First-principles data

Crystal & Symmetry & System & Method & Remark & Top optical phonon [cm-1] \\
\hline
Ag₂NiAl₃ & P3m1 & - & MACE-MPA-0 (machine-learned potential) & without LO-TO splitting & 302 \\
GaBPAs & R3m & (0001) biaxial strain, ε∥ = +2.4%, ε⊥ = 0 & DFT (PBEsol) & without LO-TO splitting & 699 \\
Hf₃Ti₃CoSb₂ & P6̄2m & - & DFT (PBEsol) & without LO-TO splitting & 241 \\
C₅H₈NO₃PS & P2₁/c & - & rVV10 & without LO-TO splitting & 3131 \\